Compound & Symmetry & System & Theory & Remark & Result \\
\hline
AlB2-type MoB$_{2}$ & - & C$_{B}$ center, sublattice concentration 1/16 & optB88-vdW & - & density of states within about 0.4 eV of the Fermi energy 0.473 states/eV per atom \\
Nb2Si3C5 & Imm2 & - & r²SCAN+D3(BJ)-ATM & - & density of states within about 0.4 eV of the Fermi energy 0.475 states/eV per atom \\
rutile CrO$_{2}$ & - & H$_{i}^{×}$ center, calculated in a cell of 24 atoms & DFT (PBEsol) & - & density of states within about 0.4 eV of the Fermi energy 0.313 states/eV per atom; near-E$_{F}$ spin polarization 96.40 %; M$_{tot}$ per cell 17 Bohr magnetons; max. atomic spin moment m$_{s}$ 2.193 Bohr magnetons \\
NbSn$_{2}$ & Fddd & Sb$_{Sn}$ center (site 2 of 2), doped with 12.5% antimony & r2SCAN meta-GGA & - & density of states within about 0.4 eV of the Fermi energy 0.451 states/eV per atom \\
Ag$_{6}$InSn & P4/mmm & Va$_{Ag}^{×}$ center (next to 8 Ag and 4 Sn), calculated in a cell of 32 atoms & r2SCAN meta-GGA & doubtful & density of states within about 0.4 eV of the Fermi energy 0.277 states/eV per atom \\
fluorite-type AuAl$_{2}$ & - & - & PBEsol+D3(BJ) & - & density of states within about 0.4 eV of the Fermi energy 0.302 states/eV per atom \\
BaSc$_{4}$Si$_{3}$ & P4/mmm & Va$_{Si}^{×}$ center (5-fold site), calculated in a cell of 32 atoms & DFT (PBE) & - & density of states within about 0.4 eV of the Fermi energy 0.841 states/eV per atom \\
ThAgPO & P4/nmm & - & r²SCAN+SOC & - & density of states within about 0.4 eV of the Fermi energy 0.015 states/eV per atom \\
SrCuP & P6$_{3}$/mmc & Sn$_{P}$ center, sublattice concentration 1/8 & r2SCAN meta-GGA & - & density of states within about 0.4 eV of the Fermi energy 0.144 states/eV per atom \\
TiGaAl & I$\bar{4}$m2 & - & DFT-LDA & - & density of states within about 0.4 eV of the Fermi energy 0.449 states/eV per atom \\
ZrGeSb & P4/nmm & Va$_{Zr}^{×}$ center, calculated in a cell of 24 atoms & DFT (PBEsol) & - & density of states within about 0.4 eV of the Fermi energy 0.456 states/eV per atom \\
ThCr$_{2}$B$_{6}$ & Immm & F$_{B}$ center (site 2 of 2), doped with 8.33% fluorine & r2SCAN meta-GGA & - & density of states within about 0.4 eV of the Fermi energy 0.425 states/eV per atom \\